Simulation summary

When the (110) Ti2TaNbC4 surface in P4mm (film 11.0 angstroms in thickness) is calculated with DFT (PBEsol), the surface energy σ is 1.79 J m⁻².

We ran DFT (PBEsol) on the (100) RuCo2Cu surface in I-4m2 (film 3.5 angstroms in thickness) and found that its surface energy σ is 2.49 J m⁻².

When the (001) surface of PtGeSb in P21/c (11.7 Å film) is calculated with HSEsol (remark: doubtful: it includes the strain energy of another functional's geometry), the surface energy σ is 1.08 J m⁻².

We ran DFT (PBEsol) on the (101) Cu2O surface in P43212 (film 7.0 angstroms in thickness) (remark: doubtful: the cells may differ in a second way, such as a distortion that only some of them made, so their differences needn't come from the stated change) and found that its surface energy σ is 0.18 J m⁻².